Calculated properties

Formula  Symmetry  Case  Method  Remark  Result
Lu5TiZn6  Immm  -  r2SCAN+D3(BJ)-ATM  -  formation energy -0.34 eV/atom
Ag$_{2}$ZnSiS$_{2}$Te$_{2}$  C2  -  rSCAN  doubtful: it includes the strain energy of another functional's geometry  formation energy -0.37 eV/atom
PdFeCl$_{4}$  I$\bar{4}$  spins up-up-down-down  r²SCAN  -  net magnetic moment 0.00 μB/atom
ScSnN$_{2}$  P4/mmm  -  r²SCAN  -  formation energy -0.73 eV/atom
C6H12N2S4  P-1  at 2 GPa  MACE-MPA-0+D3(BJ) (machine-learned potential)  doubtful: it relaxed to a cell whose proportions differ from the given one's by over 8%  volume 9.9 Å³/atom
Cs$_{6}$BiSbSe$_{6}$  R3m  -  mBJ  -  mean electron effective mass 0.80 m_e
anti-K2NiF4-type K$_{4}$OBr$_{2}$  -  -  PBEsol  doubtful  hole mass (harmonic mean over directions) 1.427 m_e
Ni$_{3}$Tl$_{2}$SeS  R3m  -  r²SCAN  -  volume 17.8 Å³/atom
BaZnCdGa$_{2}$  Imm2  -  LDA  -  volume 21.9 Å³/atom
C$_{4}$H$_{24}$F$_{12}$N$_{12}$Zr$_{2}$  P$\bar{1}$  -  r²SCAN  -  mean distance to the nearest neighbour 1.260 Å; shortest distance from N to its first shell of neighbours 1.009 Å; longest distance from N to its first shell of neighbours 1.017 Å
V$_{2}$MoO$_{8}$  P1  P1 order  MACE-MPA-0 (machine-learned potential)  -  shear modulus (Hill average) 32.81 GPa; Young's modulus (Hill average) 85.11 GPa; highest zone-centre vibration of the computed cell 1021 cm⁻¹; Poisson's ratio (Hill average) 0.297; longitudinal speed of sound in a polycrystal 5.664 km/s; transverse speed of sound in a polycrystal 3.043 km/s
K$_{2}$HgSiSSe$_{3}$  Cm  -  r2SCANh  -  median energy of the optical transitions 6.266 eV